First-principles data

RPBE//rev-vdW-DF2 run on BH2N(CH3)2* on Mo(321) (remark: the same calculation in rev-vdW-DF2 missed its lab check on binding energies) finished: harmonic free energy of adsorption at 10 Pa (200 °C) = -0.02 eV, harmonic free energy of adsorption at 10 Pa (300 °C) = 0.26 eV, harmonic free energy of adsorption at 10 Pa (400 °C) = 0.53 eV